Computed values

amorphous indium zinc oxide with an atomic In:Zn ratio of 1:2, Zn atom (bonded to 4 O; 3.79 Å from the defect) at interstitial H (charge +1; as a hydroxyl; nearest metals Zn at 2.3 Å, Zn at 2.4 Å, Zn at 2.5 Å, In at 2.6 Å and Zn at 2.7 Å) by DFT-r2SCAN (remark: such values missed their lab check; a learned potential made the glass; includes a lasting rearrangement of the glass) → zinc-67 quadrupolar coupling C_Q 12.4 MHz, ηQ 0.77
amorphous gallium zinc oxide with an atomic Ga:Zn ratio of 1:5, Zn atom (bonded to 4 O; 3.86 Å from the defect) at interstitial H (charge -1; as a hydroxyl; nearest metals Ga at 2.2 Å, Ga at 2.5 Å, Zn at 2.6 Å, Zn at 2.6 Å and Zn at 2.9 Å) by DFT-r2SCAN (remark: such values missed their lab check; a learned potential made the glass; it may ionize in a larger cell; metals trap two of the electrons, and in HSE06 such forms are almost never as stable as charge +1) → zinc-67 quadrupolar coupling C_Q 22.9 MHz, ηQ 0.56
amorphous 2:1:3 indium-gallium-zinc oxide, Zn atom (bonded to 5 O at 2.00 to 2.37 Å), defect-free, melt-quenched sample 7 by r2SCAN with semicore states (remark: such values missed their lab check; a learned potential made the glass) → zinc-67 quadrupolar coupling C_Q -16.8 MHz